Calculated properties

Calculations on Mn2SbVO6 (space group #14) with r²SCAN+rVV10 (remark: not the ground state) yield a net magnetic moment μ of 1.2 μB per atom. With SOGGA, we obtain for a sheet of V2MnBr6 (vanadium manganese bromide) (space group #12) (number of layers: 2) (remark: not the ground state) a net magnetic moment μ of 1.2 μB per atom. With DFT-r2SCAN, we obtain for a (110) slab of FePt2Zn intermetallic (space group #123) (t_film = 9.8 Å) a net magnetic moment μ of 0.9 μB per atom. With DFT-HSE06, we obtain for a (100) slab of BaMnP (barium manganese phosphide) (space group #129) (t_film = 5.7 Å) a net magnetic moment μ of 1.1 μB per atom. With r²SCAN+rVV10, we obtain for a (11-20) slab of CsScMnBr6 (cesium scandium manganese bromide) (space group #149) (t_film = 10.2 Å) a net magnetic moment μ of 0.6 μB per atom. With HISS, we obtain for a (111) film of Pt (approximately 9 Å thick, with Co on the outermost Pt sites) (remark: doubtful: the cells may be in different spin or electronic states, so their differences needn't come from the stated change) a net magnetic moment μ of 1.3 μB per atom. Calculations on a (11-20) slab of LaFe2Si (lanthanum iron silicide) (space group #166) (t_film = 4.0 Å) with r²SCAN+rVV10 yield a net magnetic moment μ of 1.2 μB per atom. With DFT-HSE06, we obtain for Cs4RuO4 (cesium ruthenium oxide) (space group #12) a net magnetic moment μ of 0.2 μB per atom. With r²SCAN-L, we obtain for MnFe2PtCo2 (space group P2/m) a net magnetic moment μ of 2.3 μB per atom. With MVS, we obtain for AlVNb2O8 (aluminum vanadium niobium oxide) (space group #8) a net magnetic moment μ of 0.2 μB per atom. With DFT-HSE06, we obtain for a (100) slab of ZrCoPt2 intermetallic (space group #139) (t_film = 7.8 Å) a net magnetic moment μ of 0.3 μB per atom. With WC, we obtain for a (110) slab of WMn2Si (tungsten manganese silicide) (space group #225) (t_film = 10.1 Å) a net magnetic moment μ of 0.3 μB per atom. Calculations on a (11-20) film of Co2Ni7 intermetallic (slab thickness ca. 8 Å, Miller indices {211} in the underlying cubic lattice, Fe substitution at the outermost Ni positions) with DFT-PBEsol yield a net magnetic moment μ of 1.2 μB per atom. Calculations on the (100) surface of CoPtNi2 (space group I4/mmm) (9.0 Å film) with DFT-r2SCAN yield a net magnetic moment μ of 1.0 μB per atom. With DFT-HSE06, we obtain for MgEr2 intermetallic (space group #139) a net magnetic moment μ of 1.7 μB per atom. With AM05, we obtain for RuCo2Ni2 intermetallic (space group #12) a net magnetic moment μ of 0.8 μB per atom.